Compound  Symmetry  System  Functional  Remark  Result
TiHfO4  Pmn21  (100) surface, 7.8 Å film  HSE  -  theoretical smallest direct gap 5.553 eV
InTe  R3m  2D sheet, 1 layer  PBE+D3(BJ)  -  hole mass (harmonic mean over directions) 3.100 m_e
CuAl2-type NiTa2  -  (101) surface, 3.8 Å film  GGA-PBE  -  surface energy 2.62 J/m2
Heusler InMnNi2  -  (110) surface, 8.6 Å film  GGA-PBEsol  -  density of states within about 0.2 eV of the Fermi level 0.656 states/eV per atom; spin polarisation near the Fermi level -23.71 %; largest spin moment on one atom 4.059 μB
2H-WTe2  P63/mmc  sheet, 3 layers  rev-vdW-DF2  -  electron affinity 3.92 eV
WGe2  I4/mmm  (001) surface, 12.3 Å film  r2SCAN+rVV10  -  work function 4.66 eV
MoWO6  P4cc  Ta_Mo, 1 in 4  GGA-PBEsol  doubtful: the cells may differ in a second way, such as a distortion that only some of them made, so their differences needn't come from the stated change  substitution energy -1.18 eV
L12 Pt3Mn  Pm-3m  Ag_Mn, 1 in 8  SevenNet-0 (machine-learned potential)  -  substitution energy 1.22 eV
TiZrSi2  Pmn21  (100) surface, 3.7 Å film  SevenNet-0 (machine-learned potential)  -  surface energy 1.83 J/m2
NiPtCo  P3m1  -  GGA-PBEsol  -  formation energy 0.01 eV/atom
HfTiC2  R-3m  P substituting for C, 1 in 14  r²SCAN  -  substitution energy 0.57 eV
Al3NiCoRh  Immm  -  PET-OMat-S (machine-learned potential)  -  formation energy -0.74 eV/atom